Compound, Space group, Case, Functional, Result
YRhTe, "F-43m, cubic", (110)-oriented surface, r2SCAN+rVV10, ionisation energy 3.36 eV
10^16.5 cm⁻³ Cd-doped GaSe from growth at 900 °C and anion share 0, -, -, r2SCAN, log10 dopant solubility [cm^-3] 18.49; dopant chemical potential relative to saturation -0.607 eV
GdPt, Pnma, compare: elements, LDA, DFT-LDA bandgap E_g 0.00 eV
ScRh4In4, R-3m, -, r²SCAN, atomic volume 17.9 Å³ per atom